{"compound": "ordered CuSe₀.₅S₀.₅", "space_group": "I4̄2d", "method": "r2SCAN meta-GGA", "net magnetic moment [μB per atom]": 0.00}
{"compound": "CuNi₁₄CoTh₁₆N₃₂", "space_group": "I4", "method": "r2SCAN meta-GGA", "density [g/cm³]": 10.33, "energy above competing phases [meV/atom]": 39, "cohesive energy [eV/atom]": 6.09, "states at Fermi level [per eV per atom]": 0.14}